[GGA-PBEsol] NiFe3O6 in Cmmm: D(E) averaged from about 0.2 eV below to about 0.2 eV above E_F = 0.809 states/eV per atom, spin polarization P close to the Fermi level = -20.76 %, largest atomic spin magnetic moment = 1.956 Bohr magnetons
[HSE] CdHg2Se3 in F222 (remark: doubtful): D(E) averaged from about 0.2 eV below to about 0.2 eV above E_F = 0.295 states/eV per atom
[revTPSS] tetragonal FeSc2Mg in P4/mmm, #123, under biaxial strain of +2% in the (001) plane, other dimensions fixed: D(E) averaged from about 0.2 eV below to about 0.2 eV above E_F = 0.423 states/eV per atom, energy relative to the unstrained structure = 7.428 meV/atom, average in-plane stress (σ_xx + σ_yy)/2 (tensile > 0) = 3.747 GPa
[r²SCAN+rVV10] monoclinic W2N3I3 in Pm, #6 (remark: doubtful): D(E) averaged from about 0.2 eV below to about 0.2 eV above E_F = 0.316 states/eV per atom
[BEEF-vdW] tetragonal CuPdZr2 in P4/mmm, #123, -1% axial strain in the [110] direction: D(E) averaged from about 0.2 eV below to about 0.2 eV above E_F = 1.182 states/eV per atom, mean magnitude of the group velocity on the Fermi surface = 3.018 10⁵ m/s, energy relative to the unstrained structure = 0.434 meV/atom, uniaxial normal stress (compression negative) = -0.810 GPa
[HSE] trigonal Ni2Cu2ScLa in P-3m1, #164: D(E) averaged from about 0.2 eV below to about 0.2 eV above E_F = 0.390 states/eV per atom
[r²SCAN] monoclinic PtPdCo4 in Cm, #8: D(E) averaged from about 0.2 eV below to about 0.2 eV above E_F = 0.798 states/eV per atom, spin polarization P close to the Fermi level = -67.34 %, largest atomic spin magnetic moment = 2.052 Bohr magnetons
[GGA-PBEsol] rhombohedral GaHf2C in R3m, #160: D(E) averaged from about 0.2 eV below to about 0.2 eV above E_F = 0.273 states/eV per atom, mean magnitude of the group velocity on the Fermi surface = 5.868 10⁵ m/s, Hill-averaged shear modulus G_H = 103.0 GPa, Hill-averaged Young's modulus = 250.3 GPa, elastic constant C11 = 306.7 GPa, elastic constant C12 = 77.02 GPa
[GGA-PBEsol] rhombohedral AlSrB2O6 in R-3, #148, under 2 GPa: D(E) averaged from about 0.2 eV below to about 0.2 eV above E_F = 0.944 states/eV per atom
[r²SCAN-L] L12 Pd3V: D(E) averaged from about 0.2 eV below to about 0.2 eV above E_F = 0.977 states/eV per atom, spin polarization P close to the Fermi level = 74.41 %, largest atomic spin magnetic moment = 1.537 Bohr magnetons
[MS-B86bl] cubic CuIr in Pm-3m, #221: D(E) averaged from about 0.2 eV below to about 0.2 eV above E_F = 1.383 states/eV per atom, mean magnitude of the group velocity on the Fermi surface = 3.514 10⁵ m/s, spin polarization P close to the Fermi level = -1.43 %, largest atomic spin magnetic moment = 0.487 Bohr magnetons
[WC] η-Sn4Au in Ccce, #68 (remark: doubtful: the k-mesh, or the interpolation on it, may be too coarse): D(E) averaged from about 0.2 eV below to about 0.2 eV above E_F = 0.444 states/eV per atom
[v2-sregTM] tetragonal V2NbZrGe2 in P4mm, #99: D(E) averaged from about 0.2 eV below to about 0.2 eV above E_F = 0.430 states/eV per atom
[optB88-vdW] VZrCN in R3m: D(E) averaged from about 0.2 eV below to about 0.2 eV above E_F = 0.472 states/eV per atom, mean magnitude of the group velocity on the Fermi surface = 3.829 10⁵ m/s
[r²SCAN] tetragonal Co2KS2 in I4/mmm, #139: D(E) averaged from about 0.2 eV below to about 0.2 eV above E_F = 0.442 states/eV per atom, spin polarization P close to the Fermi level = -88.49 %, largest atomic spin magnetic moment = 2.223 Bohr magnetons
[optPBE-vdW] monoclinic SiMnSe4 in C2/m, #12: D(E) averaged from about 0.2 eV below to about 0.2 eV above E_F = 0.241 states/eV per atom, spin polarization P close to the Fermi level = 0.48 %, largest atomic spin magnetic moment = 2.893 Bohr magnetons